rutile cell of 16 TiO2 formula units in which 1 Mg and 1 W occupy Ti sites, lowest arrangement found, stress-free, space group Fmm2 / r2SCAN+rVV10 (remark: not checked against measurements) / ECoN(W): 5.9 / largest W displacement magnitude u_max from ideal positions: 0.03 Å / mean Mg–X distance (X = bonded atom): 2.042 Å / shortest Mg–X bond (X = any bonded atom): 2.027 Å / ECoN(Mg): 6 / largest Mg displacement magnitude u_max from ideal positions: 0.01 Å